When Ac1 Cl4 K1 in Imma is calculated with r²SCAN, the volume per atom is 31 Å³ per atom.